Task: estimate the transition-state theory on ωB97M-V//r²SCAN+rVV10 result for MoO2Cl2 adsorbed on a full inhibitor layer of aniline (bound by aniline + NH2* → C6H6N* + NH3; 3.8 per nm²), less one molecule per cell, on aminated monoclinic HfO2(001), with 3.8 bridging NH2 and 3.8 bridging OH per nm² (1.06 nm² cell) (remark: not checked against measurements; the slab has a lower form; with estimated vibrations).
Answer: Arrhenius activation energy for molecular desorption (400 °C) 1.72 eV, decadic logarithm of the molecular desorption rate constant in s⁻¹ at 250 °C 2.0, decadic logarithm of the molecular desorption rate constant in s⁻¹ at 400 °C 5.7 and decadic logarithm of the molecular desorption rate constant in s⁻¹ at 550 °C 8.1